DFT results

| compound | case | theory | remark | initial-state O 1s binding-energy shift (relative to its element's mean in the defect-free film) [eV] | initial-state O 1s binding-energy shift (relative to the same atom without the defect) [eV] |
|---|---|---|---|---|---|
| amorphous InGaZnO4 (a-InGaZnO4) | O atom (bonded to 2 Ga and 1 Zn; 3.88 Å from the defect) at interstitial H (charge -1; as a hydroxyl; nearest metals In at 2.4 Å, Zn at 2.5 Å, Ga at 2.6 Å, Zn at 2.9 Å and In at 3.0 Å) | r²SCAN | not checked against measurements; a learned potential made the glass; the structure isn't a minimum in HSE06; it may ionize in a larger cell; metals trap two of the electrons, and in HSE06 such forms are almost never as stable as charge +1; without the cell's charged background, about 0.2 eV higher per unit of positive charge; with the core hole its sign may differ | 0.05 | 0.28 |